Simulation summary

Task: estimate the r²SCAN result for CNS2Sc4 [#164].
Answer: Re(ε) at 633 nm 11 and imaginary relative permittivity (2nk) at 633 nm 7.0

Q: What does r²SCAN give for Bi3ScO7 [C2221]?
A: The Re(ε) at 633 nm is 5.3 and the imaginary relative permittivity (2nk) at 633 nm is 2.6.

Task: estimate the r²SCAN result for GaMgNSc2 [#123].
Answer: Re(ε) at 633 nm 9.1 and imaginary relative permittivity (2nk) at 633 nm 15

Task: estimate the r²SCAN result for Hf3S4 [#65].
Answer: Re(ε) at 633 nm -9.1 and imaginary relative permittivity (2nk) at 633 nm 6.6

Task: estimate the r²SCAN result for HfRuGa [P-62m].
Answer: Re(ε) at 633 nm 5.2 and imaginary relative permittivity (2nk) at 633 nm 13

Task: estimate the r²SCAN result for AgAl4Pt3Y2 [#115].
Answer: Re(ε) at 633 nm -9.7 and imaginary relative permittivity (2nk) at 633 nm 13

Task: estimate the r²SCAN result for ErPdZn [#189].
Answer: Re(ε) at 633 nm -8.3 and imaginary relative permittivity (2nk) at 633 nm 12

Task: estimate the r²SCAN result for MgRh4SnZn2 [#123].
Answer: Re(ε) at 633 nm 0.09 and imaginary relative permittivity (2nk) at 633 nm 17

Q: What does r²SCAN give for AuBaGe [#187]?
A: The Re(ε) at 633 nm is -3.4 and the imaginary relative permittivity (2nk) at 633 nm is 13.

Task: estimate the r²SCAN result for Pd2Sc3Si3 [#63].
Answer: Re(ε) at 633 nm 2.9 and imaginary relative permittivity (2nk) at 633 nm 18

Task: estimate the r²SCAN result for BMg2Rh2 [#65].
Answer: Re(ε) at 633 nm 0.41 and imaginary relative permittivity (2nk) at 633 nm 14

Task: estimate the r²SCAN result for BaIn3Sn [#63].
Answer: Re(ε) at 633 nm -0.28 and imaginary relative permittivity (2nk) at 633 nm 27

Task: estimate the r²SCAN result for Co5ScTi4 [#123].
Answer: Re(ε) at 633 nm 15 and imaginary relative permittivity (2nk) at 633 nm 20

Q: What does r²SCAN give for CoTaY [#129]?
A: The Re(ε) at 633 nm is 5.8 and the imaginary relative permittivity (2nk) at 633 nm is 21.

Q: What does r²SCAN give for NbMoZn4 [F-43m]?
A: The Re(ε) at 633 nm is 9.5 and the imaginary relative permittivity (2nk) at 633 nm is 26.

Q: What does r²SCAN give for GaRu4V3 [#47]?
A: The Re(ε) at 633 nm is 12 and the imaginary relative permittivity (2nk) at 633 nm is 40.

Q: What does r²SCAN give for Au5Ta [#12]?
A: The Re(ε) at 633 nm is -5.2 and the imaginary relative permittivity (2nk) at 633 nm is 20.

Task: estimate the r²SCAN result for MnCu7 [Fm-3m].
Answer: Re(ε) at 633 nm -9.4 and imaginary relative permittivity (2nk) at 633 nm 15

Task: estimate the r²SCAN result for U2Al3C4 [P63/mmc].
Answer: Re(ε) at 633 nm 11 and imaginary relative permittivity (2nk) at 633 nm 9.9

Task: estimate the r²SCAN result for La6Mg5Sn [#65].
Answer: Re(ε) at 633 nm -5.9 and imaginary relative permittivity (2nk) at 633 nm 20

Task: estimate the r²SCAN result for LaScAu [P4/nmm].
Answer: Re(ε) at 633 nm -0.62 and imaginary relative permittivity (2nk) at 633 nm 23

Q: What does r²SCAN give for CuIr9Nb2 [#123]?
A: The Re(ε) at 633 nm is 3.4 and the imaginary relative permittivity (2nk) at 633 nm is 37.

Q: What does r²SCAN give for ZrTiIr2 [Cmcm]?
A: The Re(ε) at 633 nm is 11 and the imaginary relative permittivity (2nk) at 633 nm is 24.

Q: What does r²SCAN give for LaZn2 [#194]?
A: The Re(ε) at 633 nm is -13 and the imaginary relative permittivity (2nk) at 633 nm is 33.

Q: What does r²SCAN give for La4Ni2Ru [#122]?
A: The Re(ε) at 633 nm is -2.9 and the imaginary relative permittivity (2nk) at 633 nm is 30.

Task: estimate the r²SCAN result for O6Ra2SbTl [#225].
Answer: Re(ε) at 633 nm 4.7 and imaginary relative permittivity (2nk) at 633 nm 1.3

Task: estimate the r²SCAN result for Mo6NbTa [#38].
Answer: Re(ε) at 633 nm -2.7 and imaginary relative permittivity (2nk) at 633 nm 30

Task: estimate the r²SCAN result for CuPt3Sc4 [#166].
Answer: Re(ε) at 633 nm -5.5 and imaginary relative permittivity (2nk) at 633 nm 6.3

Q: What does r²SCAN give for Au2CaGaGe [#129]?
A: The Re(ε) at 633 nm is -3.8 and the imaginary relative permittivity (2nk) at 633 nm is 14.

Task: estimate the r2SCAN+rVV10 result for Bi8S3 [#166].
Answer: Re(ε) at 633 nm 17 and imaginary relative permittivity (2nk) at 633 nm 23

Task: estimate the r²SCAN result for GePd2Sn [#26].
Answer: Re(ε) at 633 nm -1.2 and imaginary relative permittivity (2nk) at 633 nm 26

Task: estimate the r²SCAN result for MoNiP2Sr [#119].
Answer: Re(ε) at 633 nm 4.1 and imaginary relative permittivity (2nk) at 633 nm 14